Simulation summary

With SCAN0, we obtain for In5GaP3Sb3 (Pmm2) a computed Eg (direct) of 1.026 eV and a median of the optical transition energies of 4.824 eV. With DFT-PBEsol, we obtain for Zr2TiAg3 (P4/mmm) (remark: doubtful) a net spin moment of 0.1 μ_B/atom. Calculations on BeCdSnSiP4 (I-4) with DFT-PBEsol yield a heat of formation of -0.2 eV per atom. With hybrid DFT (HSE06), we obtain for Sr2ScRuO6 (P-1) (on the lattice of Sr2LaRuO6) a computed energy gap of 2.1 eV.